{"compound": "triclinic Ta2N2SO", "space_group": "P-1", "method": "MACE-MPA-0 (machine-learned potential)", "enthalpy of formation [eV/atom]": -1.39}
{"compound": "rhombohedral NaLaIn2Cl6", "space_group": "R3", "method": "MACE-MPA-0 (machine-learned potential)", "atomic volume [Å³ per atom]": 33.1}
{"compound": "orthorhombic LaLuSe3", "space_group": "Pnma", "method": "hybrid DFT (HSE06)", "density [g/cm^3]": 6.631, "mean NN distance [Å]": 2.812, "cell parameter a [Å]": 7.675, "cell parameter along the b axis [Å]": 10.32, "cell parameter along the c axis [Å]": 6.968, "average distance from the Se site to its first coordination shell [Å]": 2.874}
{"compound": "monoclinic Mo2S3", "space_group": "P2_1/m", "system": "biaxially strained by +1.5% in the (001) plane", "method": "DFT (r2SCAN)", "maximum first-shell bond length around molybdenum [Å]": 2.865, "perpendicular strain ε_⊥ along the (001) normal [%]": -1.155}
{"compound": "rhombohedral SnCd4Te5", "space_group": "R3m", "method": "DFT-PBEsol", "average electron effective mass [m_0]": 0.14}
{"compound": "tetragonal Ag8Sn", "space_group": "I4/mmm", "method": "DFT-PBEsol", "atomic volume [Å³ per atom]": 17.3}
{"compound": "monoclinic Ba2GeSe4", "space_group": "P2_1/m", "system": "biaxially strained by +3% in the (100) plane", "method": "BEEF-vdW", "theoretical band-gap energy [eV]": 1.67}
{"compound": "Ca5In4Al", "space_group": "P4/mmm", "method": "r²SCAN+SOC", "electronic density of states near the Fermi level (within about 0.2 eV) [states/eV per atom]": 0.419}